First-principles data

C12H22Co5O14 [P-1, #2] by r2SCAN+rVV10 => elastic modulus c11 70.5 GPa, elastic modulus c12 30.9 GPa, elastic modulus c13 41.1 GPa, elastic modulus c22 55.6 GPa, elastic modulus c23 23.3 GPa, elastic modulus c33 137 GPa